DFT-r2SCAN run on CaPdO3 (Cmcm) (remark: doubtful) finished: static dielectric constant = 14.9
DFT-r2SCAN run on ZnMg3S3Se (R3m), +1% biaxial strain in the (11-20) plane finished: static dielectric constant = 7.2
r²SCAN+D3(BJ)-ATM run on BaIn2O4 (I41/amd) finished: static dielectric constant = 10.6
DFT-r2SCAN run on K3VO8 (I-42m) finished: static dielectric constant = 9.4
LDA+U run on Sc2ZnSnO6 (R3) finished: static dielectric constant = 16.4
DFT-PBEsol run on SnCd4Se5 (I-4), +2% biaxial strain parallel to (001) finished: static dielectric constant = 12.8
DFT-r2SCAN run on Ca3PbS4 (P4/mmm) finished: static dielectric constant = 21.4
DFT-PBEsol run on FrLiHgS2 (I-4m2) (remark: doubtful) finished: static dielectric constant = 13.8